1. a Si dangling bond (backed by three O) near the interface of SiO2 on Si0.75Ge0.25(110) strained to Si, 4.3 Å into the amorphous SiO2 from interface 2, total charge 0, reaction: Si• + H2S → Si-SH + H: LC-ωPBE + transition-state theory with a kT/h prefactor (remark: one path at one site in one model; the bonds that change differ from those named; only one step of a longer route, starting from an intermediate; not checked against measurements) log10 of the zero-point-corrected reverse rate per second (at 125 °C) 3.2, log10 of the zero-point-corrected reverse rate per second (at 400 °C) 7.4
2. the reaction Si3H8* → SiH3SiHSiH3* + H* on Si-terminated NbSi2(10-12) precovered with 6.5 Br per nm², 1.53 nm² cell: harmonic transition-state theory on rev-vdW-DF2 (remark: this method missed its lab check on clean surfaces' barriers; the surface itself rearranges; the layer rearranges into a higher form than its reference, and a lower one may exist; the barrier may be far too high, as the top wasn't joined to the reactant; getting through the layer probably has a higher barrier; no saddle, as the path falls straight to the products) log10 of the reaction probability per collision from the gas (300 °C, if the layer doesn't block it) -10.2